Simulation summary

## Na₂Cu₂ThSe₄ (space group #12)
DFT-r2SCAN results
Na-site Vzz: 0.46 ×10²¹ V/m²
η of the EFG at Na: 0.19
Na NQCC (absolute value): 1.15 MHz
Na NQR frequency ν_NQR (highest line): 0.576 MHz
Cu-site Vzz: 1.56 ×10²¹ V/m²
η of the EFG at Cu: 0.30

## BaCuIn₂Ge (space group #107)
DFT-r2SCAN results
real part of the dielectric function at 633 nm: 4.2
imaginary part of the dielectric function at 633 nm: 26

## SrTi4O8 (space group P-1)
r2SCAN+U results
electron occupation of the 3d subshell per titanium atom: 2.0
VBM-referenced center of mass of the occupied Ti 3d partial DOS: -4.62 eV
electron occupation of the 2p subshell per oxygen atom: 5.0
VBM-referenced center of mass of the occupied O 2p partial DOS: -4.89 eV

## Ti6CuSn2 (space group P-62m)
DFT-r2SCAN results
average QTAIM charge of Ti: 0.96 e
average QTAIM charge of Cu: -2.19 e
average QTAIM charge of Sn: -1.78 e

## ReS2O9Cl (space group P-1)
DFT-HSE06 results
calculated energy band gap: 4.02 eV

## Ba₂SrGe₁₂O₂₇ (space group #5)
DFT-r2SCAN results
ΔE_hull: 1 meV atom⁻¹
cohesive energy (E_coh): 5.16 eV per atom
density: 5.02 g/cm^3

## C₉H₂₁ClF₃N₃Si (space group #161)
r2SCAN+rVV10 results
ΔHf: -0.54 eV per atom

## TlAsP₂Se₆ (space group #4)
r2SCAN+rVV10 results
volume: 26.7 A^3/atom

## Ga₂AlSn (space group #166)
DFT-r2SCAN results
ΔHf: 0.13 eV per atom

## Fr₂NaAs (space group #194)
r2SCAN+rVV10 results
volume: 43.3 A^3/atom

## Tl3Mn2PaSe6 (space group C2/m)
r2SCAN+rVV10 results
ΔE_hull: 0.0 meV atom⁻¹
cohesive energy (E_coh): 4.05 eV per atom
density: 7.57 g/cm^3
energy of formation including the spin-orbit interaction: -0.934 eV per atom

## CoHf3Se6 (space group R-3)
DFT-r2SCAN results
net magnetic moment μ: 0.00 μB per atom

## GaAlAsP (space group #160)
DFT-r2SCAN results
P-site Vzz: -2.78 ×10²¹ V/m²
η of the EFG at P: 0.00

## perovskite thallium nickelate
r2SCAN+U results
ΔE_hull: 49 meV atom⁻¹
density: 9.63 g/cm^3
energy of formation including the spin-orbit interaction: -0.867 eV per atom

## ScPt₂In₂ (space group #59)
DFT-r2SCAN results
electron occupation of the 5p subshell per indium atom: 2.1
centroid of the occupied In 5p PDOS (EF = 0): -3.28 eV

## BaIrIn2 (space group Cmcm)
DFT-r2SCAN results
mean atoms-in-molecules (AIM) basin volume for Ba: 27.4 Å³
mean atoms-in-molecules (AIM) basin volume for Ir: 27.6 Å³
mean atoms-in-molecules (AIM) basin volume for In: 25.2 Å³